Calculated properties

Task: estimate the MVS result for AlPdCr4S8 in F-43m, cubic (magnetic configuration: parallel).
Answer: max. atomic spin moment ms 3.071 Bohr magnetons

Q: What does MN15-L give for Sr2Ba2Se3Te in Pmmm, orthorhombic?
A: The computed minimum direct band gap is 1.924 eV.

Task: estimate the PBEsol result for TiRuBi2O6 in R-3m, rhombohedral (under an applied pressure of 4.5 GPa).
Answer: volume 12.0 A^3/atom

Task: estimate the PBEsol result for KCsSeF6 in P312, trigonal.
Answer: optical absorption threshold at 10 per micron 4.577 eV, R(589 nm) 5.780 %, refractive index at 589 nm 1.633, imaginary part of the refractive index at 589 nm 0.000, refractive index at 193 nm 1.861 and imaginary part of the refractive index at 193 nm 0.041

Task: estimate the r2SCAN result for Sc2Cu2Al in Immm.
Answer: computed band gap 0.00 eV

Q: What does PBEsol give for Ir6WTa in P-6m2, hexagonal?
A: The E_f is -0.53 eV atom⁻¹.

Q: What does HSE06+D3 give for BTe3O3F15 in P6_3/m, hexagonal ((0001) biaxial strain, ε∥ = +3%, ε⊥ = 0)?
A: The average electron effective mass is 1.17 m_e.

Task: estimate the HSE06 result for TaLaBa2O6 in R-3, rhombohedral (under uniaxial strain of +0.75% in the [1-100] direction).
Answer: lattice parameter c 14.87 angstrom, density 7.123 g/cc, average nearest-neighbor distance ⟨dNN⟩ 2.178 angstrom, distance from oxygen to the closest atom in its first coordination shell 1.999 angstrom, maximum first-shell bond length around oxygen 2.001 angstrom and mean lateral strain ε_lat -0.334 %

Q: What does PBEsol give for Cd2Co2AuRhTa2 in P-4m2, tetragonal (under biaxial strain of +1% in the (110) plane)?
A: The lattice parameter a is 4.119 angstrom, the lattice parameter c is 14.51 angstrom, the density is 13.55 g/cc, the average nearest-neighbor distance ⟨dNN⟩ is 2.704 angstrom, the distance from cobalt to the closest atom in its first coordination shell is 2.636 angstrom and the maximum first-shell bond length around cobalt is 2.940 angstrom.

Q: What does r²SCAN+rVV10 give for ZrIn2Cl6 in P-31m, trigonal (under an applied pressure of 3 GPa)?
A: The lattice parameter a is 7.264 angstrom, the lattice parameter c is 5.328 angstrom, the density is 3.639 g/cc, the average nearest-neighbor distance ⟨dNN⟩ is 2.581 angstrom, the distance from zirconium to the closest atom in its first coordination shell is 2.468 angstrom and the maximum first-shell bond length around zirconium is 2.468 angstrom.

Task: estimate the MS1 result for Sc3As2Se in P-3m1, trigonal (at the lattice parameters of Sc3As2S).
Answer: electronic density of states near the Fermi level (within about 0.2 eV) 0.259 states/eV per atom

Task: estimate the MACE-MPA-0 (machine-learned potential) result for ZrSc2MgO in P4/mmm, tetragonal.
Answer: volume 18.6 A^3/atom

Task: estimate the r2SCAN result for IrNTe in P21/c (remark: doubtful: two programs disagree under PBEsol).
Answer: E_f 0.27 eV atom⁻¹

Q: What does PET-OMat-S (machine-learned potential) give for Nb2CoLaO7Br in P4/mmm, tetragonal (under biaxial strain of +1.5% in the (001) plane)?
A: The strain-induced change in total energy is 4.222 meV/atom and the mean in-plane stress σ∥ (positive = tensile) is 2.791 GPa.

Task: estimate the GAM result for Zn3Cd4MgS8 in P3m1, trigonal (under uniaxial strain of +0.8% in the [0001] direction).
Answer: direction-averaged hole mass mh (harmonic mean) 0.622 m_e

Task: estimate the EAM (force field) result for Ag5Ta in P-62m, hexagonal.
Answer: GH 20.88 GPa, Young's modulus E in the Hill approximation 58.53 GPa, elastic stiffness c11 131.1 GPa, elastic stiffness c12 106.1 GPa, elastic stiffness c13 58.39 GPa and elastic stiffness c33 186.4 GPa

Q: What does r2SCAN give for Hf2Ir2CoNiAl2 in P-4m2 (+2% uniaxial strain along [100])?
A: The volume is 14.9 A^3/atom.

Q: What does r2SCAN give for Hf4N3 in R-3m, rhombohedral (under biaxial strain of -3% in the (0001) plane)?
A: The lattice parameter a is 3.107 angstrom, the lattice parameter c is 31.61 angstrom, the density is 14.25 g/cc, the average nearest-neighbor distance ⟨dNN⟩ is 2.220 angstrom, the distance from nitrogen to the closest atom in its first coordination shell is 2.199 angstrom and the maximum first-shell bond length around nitrogen is 2.252 angstrom.
Measurements on unstrained Hf4N3 (rhombohedral, R-3m) find a = 3.214, c = 31.16 Å.

Q: What does r2SCAN give for Ta5Mn4Ir in P4/mmm (+2.4% uniaxial strain along [110])?
A: The strain-induced change in total energy is 5.122 meV/atom and the σ (uniaxial, tension positive) is 4.726 GPa.

Q: What does r2SCAN give for In2Pd2AgAu in P3m1, trigonal (under biaxial strain of +3% in the (0001) plane) (remark: doubtful)?
A: The strain-induced change in total energy is 22.84 meV/atom.

Q: What does HISS+SOC give for C7H5P in Pc, monoclinic?
A: The computed band gap is 3.73 eV.

Q: What does BEEF-vdW give for RhNiAgAl3 in Amm2?
A: The computed band gap is 0.00 eV.

Q: What does r²SCAN+rVV10 give for C2H8MgN2O4Te2 in P2_1/c, monoclinic (under an applied pressure of 8 GPa) (remark: doubtful)?
A: The average electron effective mass is 1.32 m_e.

Task: estimate the r2SCAN result for Ba2AgAu4Sb3 in P-4m2 (+0.75% uniaxial strain along [110]).
Answer: electronic density of states near the Fermi level (within about 0.2 eV) 0.270 states/eV per atom, strain-induced change in total energy 0.121 meV/atom and σ (uniaxial, tension positive) 0.285 GPa